First-principles data

r2SCAN+U predicts that SrCuNi₂F₈ [Cmmm, no. 65] has a C11 of 193 GPa, a C12 of 17.0 GPa, a C13 of 85.7 GPa, a C22 of 140 GPa, a C23 of 30.7 GPa and a C33 of 173 GPa.
DFT (r2SCAN) gives Zr₆PdZn₅ [Immm, no. 71] a Fermi-level DOS projected onto Zr 4d orbitals (per eV per Zr atom) of 0.88, a Fermi-level DOS projected onto Pd 4d orbitals (per eV per Pd atom) of 0.65 and a Fermi-level DOS projected onto Zn 3d orbitals (per eV per Zn atom) of 0.009.
DFT (r2SCAN) predicts that Zr₄InGa [P4/mcc, no. 124] has an ε_2^inter(3 eV) of 10 and an ε_2^inter(5 eV) of 9.2.
DFT (r2SCAN) gives Ca3Ir4Ga7 [C2/m] a real part ε_1 of the complex permittivity for 633 nm light of -7.3 and an imaginary part of the relative permittivity at 633 nm of 18.
DFT (r2SCAN) predicts that Ir₂MnGa [P4/mmm, no. 123] has a Bader volume averaged over Ir sites of 18.3 Å^3, a Bader volume averaged over Mn sites of 9.5 Å^3 and a Bader volume averaged over Ga sites of 9.7 Å^3.
r2SCAN+rVV10 shifted to the HSE06 gap gives AgHgI [Pm, no. 6] a n_∞ of 3.05, a high-frequency dielectric constant of 9.31, a 589 nm refractive index of 3.51, a long-wavelength birefringence of 0.309, a birefringence at a wavelength of 589 nm of 0.730 and a direct absorption onset at α = 1 μm⁻¹ of 1.09 eV.
DFT (r2SCAN) predicts that Y₄Mg₃Bi [R3̄m, no. 166] has a real part ε_1 of the complex permittivity for 633 nm light of -5.7 and an imaginary part of the relative permittivity at 633 nm of 17.
DFT (r2SCAN) gives BaCu8P4 [I4/m] a plasma frequency of 3.37 eV, an RMS Fermi velocity of 4.74 ×10⁵ m/s, a λ × ρ_0 of 21.3 ×10⁻¹⁶ Ω m², a lowest plasma frequency ω_p of 2.69 eV, a maximum Drude plasma frequency of 4.43 eV and a ρλ product along the best axis of 12.5 ×10⁻¹⁶ Ω m².
DFT (r2SCAN) gives Li₄RaN₂ [I4₁/amd, no. 141] a calculated lowest direct bandgap including spin-orbit interaction of 0.95 eV.
DFT (r2SCAN) gives Ba₂AgIn₃Ge₄ [P4̄m2, no. 115] a shortest In–Ge bond length of 2.69 Å, a shortest Ag–Ge bond length of 2.81 Å and a shortest Ba–Ge bond length of 3.65 Å.
DFT (r2SCAN) predicts that SrGa₂S₄ [Fddd, no. 70] has a m_e* along c of 0.47 m₀, a m_e*[100] of 0.67 m₀ and a m_e*[010] of 2.0 m₀.
DFT (r2SCAN) gives ScMnCo₄ [F4̄3m, no. 216] a g(E_F) of 1.05 per eV per atom.